Simulation summary

## α-cristobalite SiO2(101) with 4.9 single silanols per nm², band of the symmetric N-C stretch of CH3 bonded to N (one mode per cell) at the reacting site before the step O-Hf(C5H5)(NMe2)(OH)* + H2O → O-Hf(C5H5)(OH)2* + HNMe2 (earlier: HfCp(NMe2)3 binds at O-H and loses NMe2 as HNMe2, then H2O replaces the grafted group's NMe2 with OH, releasing HNMe2), 1.6 nm² cell
PBEsol results
remark: not checked against measurements
infrared intensity (per cell, field normal to the surface): 65 km/mol

## otherwise H-saturated Si(111) surface, band of the Ge-H stretch of GeH bonded to three Si (one mode per cell) at the reacting site before the step Cl* + H* → HCl(g) (at two neighbouring top atoms (Ge-Cl and Ge-H)), cell area 1.2 nm²
PBEsol results
remark: not checked against measurements
infrared intensity (per cell, field normal to the surface): 12 km/mol

## amorphous InGaZnO4 with a surface OH density of 6.9 nm⁻², band of the Hf-Cl stretch of Cl bonded to Hf (one mode per cell) at the reacting site after the step O-H* + O-HfCl3* → (O)2HfCl2* + HCl (earlier: HfCl4 binds at O-H and loses Cl as HCl), cell area 1.2 nm²
r2SCAN+rVV10 results
remark: not checked against measurements; one small patch, and a learned potential made the glass; the product may have lower forms; less sure, as it couples to atoms that were held
infrared intensity (per cell, field normal to the surface): 3.5 km/mol